monoclinic hafnium dioxide (space group P2₁/c), S–C complex (S_O–C_O), charge -1, spin 1/2, on the O site with 4 Hf at a mean 2.20 Å and the O site with 3 Hf at a mean 2.08 Å, about C1 symmetry, nucleus: Hf with 6 O at 2.08 to 2.31 Å and 1 C at 2.17 Å, 2.17 Å from the atom with the most spin by r²SCAN on HSE06 geometries (remark: this charge is never the stable one; the isotropic part lacks core polarization) => ¹⁷⁷Hf Fermi contact hyperfine interaction 182 MHz, ¹⁷⁷Hf anisotropic hyperfine parameter b (A∥ = a + 2b) 14.0 MHz